We ran r2SCAN+rVV10 on MgCu2-type BaPt2 and found that its shear modulus is 46 GPa and its Young's modulus is 122 GPa.
We ran r2SCAN on AlBCu2S4 [I-4] and found that its energy of formation is -0.70 eV/atom.
When Hg3SeTe2 [Cc] is calculated with r2SCAN, the density is 7.75 g/cm³, the energy above competing phases is 7 meV/atom, the cohesive energy is 1.62 eV/atom and the states at Fermi level is 0.01 per eV per atom.
When S2Sc3Si [C2/m] is calculated with r2SCAN+rVV10 (remark: 100% if the elements aren't told apart), the share of the equilibrium shape on its main form of face is 67 %.